Crystal; Space group; Case; experiment; Functional; Calculated minimum direct band gap [eV]
SnPtS4; P2/m; 2D slab, 3 monolayers; -; DFT-LDA; 1.235
InSb; -; thin (10-10)-oriented layer, ~12 Å thick, outermost Sb replaced by P; -; DFT (PBEsol); 0.387
HfSiC2; P3m1; -; -; GLLB-SC; 2.261
Y2O3(0001) surface; R-3c; 10.1 Å thick; bulk Y2O3 (cubic, Ia-3): band gap 5.6 eV; HSE06@PBE; 3.946
GeSi5; Imm2; (010) surface, 17.4 Å film, hydrogen-capped; -; PBE0@PBE; 2.049
SnPb2S3(001) surface; Immm; 12.4 Å thick; -; HSEsol; 1.086
KF; Fm-3m; (001) surface, 10.6 Å film; bulk KF (Fm-3m): band gap 10.9 eV; DFT (PBE); 5.500
ordered Hf0.5Zr0.5O2(100) surface; Cmmm; 13.8 Å thick; -; HSE06@PBE; 5.629